PBEsol gives W₂Co₂BAs [No. 31] a mass density of 13.60 g cm⁻³, a mean NN distance of 2.241 angstrom, a unit-cell parameter a of 3.422 angstrom, a unit-cell edge length b of 6.017 angstrom, a c-axis lattice parameter of 6.775 angstrom and an average nearest-neighbor distance around As (CN = 9) of 2.474 angstrom. PBE predicts that Mg3ZnTe4 [P-43m] has a mass density of 4.055 g cm⁻³, a mean NN distance of 2.744 angstrom, a unit-cell parameter a of 6.428 angstrom, an average nearest-neighbor distance around Zn (CN = 4) of 2.704 angstrom and an average nearest-neighbor distance around Mg (CN = 4) of 2.811 angstrom. PBEsol gives Li₃NbTe₃S [No. 160] a mass density of 3.396 g cm⁻³, a mean NN distance of 2.457 angstrom, a unit-cell parameter a of 8.659 angstrom, a c-axis lattice parameter of 11.94 angstrom, an average nearest-neighbor distance around S (CN = 4) of 2.388 angstrom and an average nearest-neighbor distance around Te (CN = 4) of 2.753 angstrom. PBEsol predicts that Sc4Y2AlGaN8 [Fmmm] has a mass density of 5.127 g cm⁻³, a mean NN distance of 2.184 angstrom, a unit-cell parameter a of 6.312 angstrom, a unit-cell edge length b of 9.236 angstrom, a c-axis lattice parameter of 12.59 angstrom and an average nearest-neighbor distance around Ga (CN = 6) of 2.229 angstrom. LDA gives In2SiGeO7 [Cm] a mass density of 5.502 g cm⁻³, a mean NN distance of 1.753 angstrom, a unit-cell edge length b of 8.692 angstrom, a c-axis lattice parameter of 4.816 angstrom, a conventional unit-cell parameter β of 101.7 ° and an average nearest-neighbor distance around Si (CN = 4) of 1.636 angstrom. PBE gives InGaP₆O₁₈ [No. 1] a mass density of 3.183 g cm⁻³, a mean NN distance of 1.565 angstrom, a unit-cell parameter a of 6.585 angstrom, a unit-cell edge length b of 7.496 angstrom, a c-axis lattice parameter of 8.429 angstrom and an average nearest-neighbor distance around In (CN = 6) of 2.155 angstrom. In the lab, HfTiO4 (Pbcn) shows a density of 7.21 g/cm³. PBEsol gives HfTiO₄ [No. 11] a mass density of 4.375 g cm⁻³, a mean NN distance of 1.881 angstrom, a unit-cell parameter a of 6.177 angstrom, a unit-cell edge length b of 3.850 angstrom, a c-axis lattice parameter of 9.271 angstrom and a conventional unit-cell parameter β of 91.33 °. PBEsol predicts that AlGa₃Sb₃Bi [No. 25] has a mass density of 5.705 g cm⁻³, a mean NN distance of 2.663 angstrom, a unit-cell parameter a of 4.371 angstrom, a unit-cell edge length b of 8.766 angstrom, a c-axis lattice parameter of 6.157 angstrom and an average nearest-neighbor distance around Ga (CN = 4) of 2.668 angstrom. PBEsol predicts that Ta2N2SeS [P4mm] has a mass density of 10.57 g cm⁻³, a mean NN distance of 2.301 angstrom, an average nearest-neighbor distance around S (CN = 13) of 2.877 angstrom and an average nearest-neighbor distance around Se (CN = 13) of 2.887 angstrom. PBEsol gives HfSn₃Ge₂Si₂O₁₆ [No. 5] a mass density of 6.829 g cm⁻³, a mean NN distance of 1.786 angstrom, a unit-cell parameter a of 6.731 angstrom, a unit-cell edge length b of 10.65 angstrom, a c-axis lattice parameter of 6.731 angstrom and a conventional unit-cell parameter β of 90.03 °. r2SCAN predicts that MgCdGe₂As₄ [No. 82] has a mass density of 4.839 g cm⁻³, a mean NN distance of 2.489 angstrom, a unit-cell parameter a of 5.969 angstrom, a c-axis lattice parameter of 11.20 angstrom, an average nearest-neighbor distance around Cd (CN = 4) of 2.654 angstrom and an average nearest-neighbor distance around Mg (CN = 4) of 2.607 angstrom. r2SCAN gives CaMg3Te8 [R-3] a mass density of 5.038 g cm⁻³, a mean NN distance of 2.849 angstrom, a unit-cell parameter a of 10.18 angstrom, a c-axis lattice parameter of 12.50 angstrom, an average nearest-neighbor distance around Mg (CN = 6) of 2.977 angstrom and an average nearest-neighbor distance around Ca (CN = 6) of 3.161 angstrom. PBEsol gives Sc₅AlIn₂N₈ [No. 3] a mass density of 5.495 g cm⁻³, a mean NN distance of 2.177 angstrom, a unit-cell parameter a of 5.491 angstrom, a unit-cell edge length b of 6.305 angstrom, a c-axis lattice parameter of 5.493 angstrom and a conventional unit-cell parameter β of 109.4 °. r2SCAN predicts that Zr₆GaTe₂ [No. 189] has a mass density of 7.348 g cm⁻³, a mean NN distance of 2.866 angstrom, a unit-cell parameter a of 7.601 angstrom, a c-axis lattice parameter of 3.940 angstrom and an average nearest-neighbor distance around Zr (CN = 11) of 3.159 angstrom. PBE predicts that MnCoBi₄ [No. 10] has a mass density of 10.56 g cm⁻³, a mean NN distance of 2.672 angstrom, a unit-cell parameter a of 5.935 angstrom, a unit-cell edge length b of 3.663 angstrom, a c-axis lattice parameter of 6.871 angstrom and a conventional unit-cell parameter β of 90.05 °. PBEsol gives Ge2SnSiO8 [Immm] a mass density of 5.952 g cm⁻³, a mean NN distance of 1.855 angstrom, a unit-cell parameter a of 5.853 angstrom, a unit-cell edge length b of 6.265 angstrom, a c-axis lattice parameter of 6.392 angstrom and an average nearest-neighbor distance around Si (CN = 6) of 1.838 angstrom.